Computed values

At the HSE06+D3 level, Ag<sub>2</sub>CdSiTe<sub>4</sub> in I-4, #82 shows an E<sub>f</sub> of -0.18 eV atom⁻¹.

According to phonons alone in r2SCAN, at 300 K, BaCoRuP2 in I-4m2 has an electron mean free path λ at 300 K (r2SCAN, with any SOC correction) of 10.8 nm and a phonon-limited electrical resistivity at 300 K of 23.39 uOhm cm.

According to r2SCANh, Ti3GeO8 in C222 has a high-frequency dielectric constant of 5.04, a frequency of the softest optical mode at the Brillouin-zone center of 130 1/cm and a highest Γ-point phonon frequency including LO–TO splitting of 872 1/cm.

At the r2SCAN+rVV10 level, the (110) α-cuprous aluminum chloride surface shows a surface formation energy of 0.27 J/m2.

At the r2SCAN+rVV10 level, magnesium mercury selenide (Mg<sub>2</sub>HgSe<sub>3</sub>) in Cc, #9 shows a cell volume per atom of 26.9 Å3/atom.

At the r²SCAN level, a (112)-oriented surface of yttrium copper germanide (YCu<sub>2</sub>Ge<sub>2</sub>) in I4/mmm, #139 shows a surface formation energy of 1.28 J/m2.

According to r2SCAN0, Ba<sub>3</sub>GeO<sub>5</sub> in I4/mcm, #140 has a computed VBM–CBM gap of 5.80 eV.

At the r²SCAN level, Zr2Mo2C3 in C2/m shows a bandwidth of hyperbolic dispersion of 0.00 eV, a CIELAB chroma of 5, a L* of 77, an a* value of -1, a b* of 5 and a minimum ħω_p over polarizations of 3.61 eV.

According to strained cells' stresses (r2SCAN+rVV10), tantalum telluride (Ta<sub>2</sub>Te<sub>9</sub>) in P-1, #2 has a longitudinal elastic constant c<sub>l</sub> (input to AMSET) of 33 GPa.

At the Boltzmann equation in r2SCAN level, indium aluminum oxide (InAlO<sub>2</sub>) in R-3m, #166 shows a relative coherence contribution to the lattice thermal conductivity at 300 K (BTE, r2SCAN) of 0.43 % and a ⟨Γ/ω⟩ (phonon BTE, r2SCAN, 300 K) of 0.98 %.

At the phonons alone in r2SCAN, at 300 K level, scandium niobium carbide (ScNbC<sub>2</sub>) in R-3m, #166 shows an electron mean free path λ at 300 K (r2SCAN, with any SOC correction) of 11.8 nm and a phonon contribution to the electrical resistivity at 300 K at the r2SCAN level, with any spin-orbit coupling (SOC) correction included of 25.41 uOhm cm.

According to r²SCAN, a (131)-oriented surface of FeCo<sub>6</sub>Al<sub>5</sub> intermetallic in Cmmm, #65 has a surface formation energy of 2.55 J/m2.

At the r2SCAN+rVV10 level, CdAl4Sb4S in I-4 (temperature: 300) shows a lattice thermal conductivity along the most conductive direction at 300 K (BTE, r2SCAN) of 7.01 W/(m K), an average LTC at 300 K excluding isotope scattering, from r2SCAN Boltzmann transport calculations of 6.66 W/(m K), a four-phonon (4ph) share of scattering among the phonons responsible for heat transport at 300 K from the Peierls–Boltzmann equation in r2SCAN of 10.5 %, a Λ<sub>50</sub> at 300 K (phonon BTE, r2SCAN) of 360.9 nm, a lattice contribution to the thermal conductivity along a at 300 K (Boltzmann transport, r2SCAN functional) of 7.01 W/(m K) and a κ<sub>L</sub> along b at 300 K (r2SCAN, phonon BTE) of 7.01 W/(m K).

According to r²SCAN, BaSrLaBiO<sub>6</sub> in P-1, #2 has a magnetization M of 0.00 μ_B/atom.

At the r2SCAN's bands fitted to HSE06's (with spin-orbit coupling) level, SbSe<sub>2</sub> in Cmc2<sub>1</sub>, #36 shows a band-gap energy of the bands employed, from HSE06 with spin-orbit coupling (SOC) of 0.70 eV.

According to r²SCAN, Ti5Os in Cmmm has a shear modulus G of 70 GPa and a modulus of elasticity in tension of 182 GPa.